Simulation summary

COTe (R3m) by HSE06+D3 (remark: doubtful: the differences between the cells may be largely numerical noise or rounding) → lowest optical phonon at the zone centre (negative if imaginary) 71.10 cm⁻¹
PbIn4Ge3Te4 (Pm), +2.25% (001) biaxial strain by r2SCAN+D3(BJ) → longest distance from Ge to its first shell of neighbours 2.785 Å, strain normal to the (001) plane -1.442 %